Calculated properties

MACE-MPA-0 (machine-learned potential) predicts that O substituting for N in ScGaN2 (R-3m) (1 in 14) has a substitution energy of -2.63 eV.